DFT results

When HfCl4 adsorbed on a full inhibitor layer of (dimethylamino)trimethylsilane (bound by SiMe3(NMe2) + H* → SiC3H9* + C2H7N; 2.5 per nm²) on a-HfO₂ with a surface OH coverage of 6.7 per nm² (1.19 nm² supercell) is calculated with r²SCAN+rVV10 (remark: one patch of a glass that a learned potential made), the minimum Cl(molecule)–Hf(surface) distance is 2.89 Å, the minimum Hf(molecule)–O(surface) distance is 2.14 Å, the z(Hf, precursor) − z(top heavy atom, undisturbed layer) is -3.2 Å and the net charge of the adsorbed molecule by Bader charge analysis is -0.11 e.